r2SCAN run on PbGe8Si3 in P3m1 (remark: without LO-TO splitting) finished: highest zone-center phonon = 390 cm⁻¹
PET-OMat-S (machine-learned potential) run on ordered Ge0.625Si0.375 in Cm, -1% biaxial strain in the (010) plane (remark: without LO-TO splitting) finished: highest zone-center phonon = 402 cm⁻¹
r2SCAN run on NbV2C in Cmcm (remark: without LO-TO splitting) finished: highest zone-center phonon = 565 cm⁻¹
PET-OMat-S (machine-learned potential) run on TiCuAl5 in P4/mmm (remark: without LO-TO splitting) finished: highest zone-center phonon = 336 cm⁻¹
r2SCAN run on calcium trisulfide (CaS3) in Aea2, -2.25% biaxial strain in the (001) plane (remark: without LO-TO splitting) finished: highest zone-center phonon = 494 cm⁻¹
HSE12s run on ordered Sr0.75Ca0.25H2 in I4/mmm (remark: without LO-TO splitting) finished: highest zone-center phonon = 1068 cm⁻¹
PET-OMat-S (machine-learned potential) run on Cr2In in I4/mmm (remark: without LO-TO splitting) finished: highest zone-center phonon = 280 cm⁻¹
r2SCAN run on HfTiMoAu in P4mm (remark: without LO-TO splitting) finished: highest zone-center phonon = 280 cm⁻¹
PET-OMat-S (machine-learned potential) run on CaMgAuAl in Cmc2_1 (remark: without LO-TO splitting) finished: highest zone-center phonon = 270 cm⁻¹
PET-OMat-S (machine-learned potential) run on CeAu2Al in Fm-3m (remark: without LO-TO splitting) finished: highest zone-center phonon = 159 cm⁻¹
HSE06 run on Cu2HgPbS4 in I-42m (remark: without LO-TO splitting) finished: highest zone-center phonon = 317 cm⁻¹
PBEsol run on ordered Sc0.5In0.25Al0.25N in Cmmm (remark: without LO-TO splitting) finished: highest zone-center phonon = 656 cm⁻¹